First-principles data

initially clean α-Al2O3(1-102) slab in which 0.8 oxygen atoms per nm² have each been exchanged for 2 Br, simulation cell with a 1.22 nm² cross-section parallel to the surface | r2SCAN+rVV10 | mean Bader charge of added Br bonded to 1 Al -0.82 e | mean Br-Al bond length for added Br bonded to 1 Al 2.329 angstrom
initially bare tetragonal SrTiO3(001), SrO-ended, after adsorbing 5.0 HCl per nm², 1.21 nm² cell | r2SCAN+rVV10 (remark: a rebuilt layer, which a real surface needn't reach) | mean Bader charge of added Cl bonded to 3 Sr -0.82 e | mean Cl-Sr bond length for added Cl bonded to 3 Sr 2.905 angstrom
initially bare Ge(100), with buckled dimers (p(2×2)), after adsorbing 9.4 S per nm², 1.28 nm² cell | r2SCAN+rVV10 (remark: a rebuilt layer, which a real surface needn't reach) | mean Bader charge of added S bonded to 2 Ge -0.72 e | mean S-Ge bond length for added S bonded to 2 Ge 2.243 angstrom
NH2/NH3-terminated GaN(0001) (3:1, one ligand on every top Ga) after HF adsorption at 7.6 nm⁻², simulation cell with a 1.05 nm² cross-section parallel to the surface | r2SCAN+rVV10 (remark: the polar slab has an unscreened field) | mean Bader charge of added F bonded to 1 Ga -0.78 e | mean F-Ga bond length for added F bonded to 1 Ga 1.810 angstrom
initially adsorbate-free 4H-SiC(11-20) bearing 3.7 adsorbed HF per nm², simulation cell with a 1.07 nm² cross-section parallel to the surface | r2SCAN+rVV10 | mean Bader charge of added F bonded to 1 Si -0.89 e | mean F-Si bond length for added F bonded to 1 Si 1.603 angstrom
pristine CoSi2(111) slab with Si-Co-Si trilayer termination after Cl adsorption at 0.9 per nm², simulation cell with a 1.10 nm² cross-section parallel to the surface | r2SCAN+rVV10 | mean Bader atomic charge of added Cl coordinated to 1 Co and 1 Si -0.68 e | mean Cl-Co bond length for added Cl bonded to 1 Co and 1 Si 2.386 angstrom | average Cl–Si bond distance of added Cl atoms bonded to 1 Co and 1 Si 2.163 angstrom